Within PBEsol, Cd2OS (Pnma) is found to have a lowest zone-center optical phonon frequency (negative if imaginary) of 34.30 cm^-1. Ga4SnSb2Se (I-42m) was studied in LDA, where its lowest zone-center optical phonon frequency (negative if imaginary) equals 53.51 cm^-1. Within r2SCAN, Hg2SnGeP4 (I-4) (fixed Hg2SnGeAs4 cell) is found to have a lowest zone-center optical phonon frequency (negative if imaginary) of 35.16 cm^-1. Within PBEsol, silicon dioxide (R32) is found to have a lowest zone-center optical phonon frequency (negative if imaginary) of 42.52 cm^-1. Within r2SCAN, Na3Li3TePo2 (Imm2) (+1.5% strain applied along the [001] axis) is found to have a lowest zone-center optical phonon frequency (negative if imaginary) of 43.45 cm^-1, an ε∞ (isotropic average) of 4.605 and an isotropically averaged refractive index n(λ → ∞) of 2.146. BaAg2S2 (I41/amd) was studied in PET-OMat-S (machine-learned potential), where its lowest zone-center optical phonon frequency (negative if imaginary) equals 23.22 cm^-1. KMgPCl6 (P312) (under biaxial strain of +3.6% in the (10-10) plane, other dimensions fixed) was studied in PBEsol, where its lowest zone-center optical phonon frequency (negative if imaginary) equals 51.02 cm^-1, its ε∞ (isotropic average) equals 3.111 and its isotropically averaged refractive index n(λ → ∞) equals 1.764. La2PtAl3 (R-3m) was studied in BEEF-vdW, where its lowest zone-center optical phonon frequency (negative if imaginary) equals 80.16 cm^-1. HgGeS (P3m1) (under biaxial strain of -1.2% in the (0001) plane) was studied in LDA (remark: doubtful: it relaxed to a cell whose proportions differ from the given one's by over 8%), where its lowest zone-center optical phonon frequency (negative if imaginary) equals 25.96 cm^-1. Within r2SCAN, Zr4RuCu (Cmmm) (under biaxial strain of +0.5% in the (100) plane) is found to have a lowest zone-center optical phonon frequency (negative if imaginary) of 97.02 cm^-1. Ga3Al2N3As2 (R3m) was studied in PBEsol, where its lowest zone-center optical phonon frequency (negative if imaginary) equals 46.26 cm^-1. Within PET-OMat-S (machine-learned potential), MoW3 (Immm) (under biaxial strain of +2% in the (010) plane, other dimensions fixed) is found to have a lowest zone-center optical phonon frequency (negative if imaginary) of 107.8 cm^-1. Within r2SCAN, Rb2PdF5 (P4/mmm) (under biaxial strain of -2.4% in the (100) plane) is found to have a lowest zone-center optical phonon frequency (negative if imaginary) of 64.64 cm^-1. Ir2PtNiAl2 (P4mm) (fixed Co2PtNiAl2 cell) was studied in r2SCAN, where its lowest zone-center optical phonon frequency (negative if imaginary) equals 105.2 cm^-1. V2Au (C2/m) (-2.4% strain applied along the [001] axis) was studied in PET-OMat-S (machine-learned potential), where its lowest zone-center optical phonon frequency (negative if imaginary) equals 92.50 cm^-1. Within LDA, CsSiTe3 (P-1) (remark: doubtful: it relaxed to a cell whose proportions differ from the given one's by over 8%) is found to have a lowest zone-center optical phonon frequency (negative if imaginary) of 41.50 cm^-1. Within PBEsol, LiO8 (Cm) (+4.5% shear strain between [010] and [100]) (remark: doubtful: the cells may differ in a second way, such as a distortion that only some of them made, so their differences needn't come from the stated change) is found to have a lowest zone-center optical phonon frequency (negative if imaginary) of -35.61 cm^-1. KLi5Bi2 (P3m1) was studied in r2SCAN, where its lowest zone-center optical phonon frequency (negative if imaginary) equals 30.97 cm^-1. Within HSE06, titanium monoselenide (P63/mmc) (-0.5% strain applied along the [0001] axis) is found to have a lowest zone-center optical phonon frequency (negative if imaginary) of 178.3 cm^-1. BaHf2As2 (I4/mmm) was studied in HSE06, where its lowest zone-center optical phonon frequency (negative if imaginary) equals 63.90 cm^-1. Ba3Pd3Zn3AlSi2 (Cm) was studied in MACE-MPA-0 (machine-learned potential), where its lowest zone-center optical phonon frequency (negative if imaginary) equals 49.14 cm^-1. infinite-layer CaCuO2 (+2% uniaxial deformation along [100], cell otherwise fixed) was studied in SevenNet-0 (machine-learned potential), where its lowest zone-center optical phonon frequency (negative if imaginary) equals 112.9 cm^-1. TiAg2Au (I4/mmm) was studied in MACE-MPA-0 (machine-learned potential), where its lowest zone-center optical phonon frequency (negative if imaginary) equals 103.5 cm^-1. Within vdW-DF2, PtAg3 (Pm-3m) (+2% uniaxial deformation along [001], cell otherwise fixed) is found to have a lowest zone-center optical phonon frequency (negative if imaginary) of 79.19 cm^-1. TiFe (Cmmm) was studied in MACE-MPA-0 (machine-learned potential), where its lowest zone-center optical phonon frequency (negative if imaginary) equals 124.8 cm^-1. Within PBEsol, Nb5Ni (Cmmm) is found to have a lowest zone-center optical phonon frequency (negative if imaginary) of 99.86 cm^-1. MgRh5 (P-62m) was studied in MACE-MPA-0 (machine-learned potential), where its lowest zone-center optical phonon frequency (negative if imaginary) equals 108.4 cm^-1. yttrium niobate (P2/c) (-2.4% strain applied along the [100] axis) was studied in CHGNet 0.3.0 (machine-learned potential), where its lowest zone-center optical phonon frequency (negative if imaginary) equals 110.7 cm^-1. HfGe2SiO8 (I-4m2) was studied in PET-OMat-S (machine-learned potential), where its lowest zone-center optical phonon frequency (negative if imaginary) equals 83.19 cm^-1. Within rVV10, Sn2PtSe6 (P-31m) (under biaxial strain of +1.5% in the (0001) plane, other dimensions fixed) is found to have a lowest zone-center optical phonon frequency (negative if imaginary) of 48.05 cm^-1. In3Ga2P2As3 (C2) (fixed In3Ga2P2Sb3 cell) was studied in r2SCAN, where its lowest zone-center optical phonon frequency (negative if imaginary) equals 72.00 cm^-1. Mg3Y6Cu2Ni (Cmmm) (+1% biaxial strain in the (010) plane) was studied in PET-OMat-S (machine-learned potential), where its lowest zone-center optical phonon frequency (negative if imaginary) equals 63.01 cm^-1.